Calculated properties

## hexagonal Mo1 N2 Zr1 in P-6m2, V(N)^{0} defect, 36 atoms per supercell
DFT (PBEsol) results
average outward breathing displacement of the defect's nearest neighbours: 0.007 Å
max. displacement of host atoms: 0.070 Å

## cubic As4 Si3 in P-43m, V(Si)^{0} defect, 28 atoms per supercell
DFT-LDA results
average outward breathing displacement of the defect's nearest neighbours: -0.630 Å
max. displacement of host atoms: 0.822 Å

## rhombohedral ordered AlP0.5As0.5 in R3m, P(As)^{0} defect, 64 atoms per supercell
DFT (PBE) results
average outward breathing displacement of the defect's nearest neighbours: -0.065 Å
max. displacement of host atoms: 0.065 Å

## cubic dilithium sulfide, V(Li)^{0} defect, 48 atoms per supercell
r2SCAN meta-GGA results
average outward breathing displacement of the defect's nearest neighbours: 0.120 Å
max. displacement of host atoms: 0.167 Å

## rhombohedral aluminum(III) oxide in R-3, V(Al)^{0} defect (site 1 of 3), 70 atoms per supercell
DFT (PBEsol) results
average outward breathing displacement of the defect's nearest neighbours: 0.149 Å
max. displacement of host atoms: 0.156 Å

## tetragonal Co6 Mo1 Ta1 in P4/mmm, V(Co)^{0} defect (next to 8 Co and 4 Mo), 32 atoms per supercell
DFT (PBE) results
average outward breathing displacement of the defect's nearest neighbours: -0.025 Å
max. displacement of host atoms: 0.059 Å

## trigonal Cd1 O3 Zn2 in P3m1, V(Zn)^{0} defect (site 2 of 2), 24 atoms per supercell
DFT (PBE) results
average outward breathing displacement of the defect's nearest neighbours: 0.218 Å
max. displacement of host atoms: 0.229 Å

## trigonal ordered In0.25Ga0.75Se0.625S0.375 in P3m1, V(Se)^{0} defect (site 5 of 5), 48 atoms per supercell
PBE+D3(BJ) results
average outward breathing displacement of the defect's nearest neighbours: -0.341 Å
max. displacement of host atoms: 0.343 Å